compound  symmetry  functional  volume [Å³ per atom]
monoclinic calcium indium selenide CaIn₄Se₇  No. 5  r2SCAN  31.2
trigonal copper scandium selenide CuScSe₂  No. 164  r2SCAN+rVV10  21.0
hexagonal Si₂Te₃  No. 178  HSE06  38.4
triclinic NiGe₂SiO₇  No. 1  r2SCAN+U  10.5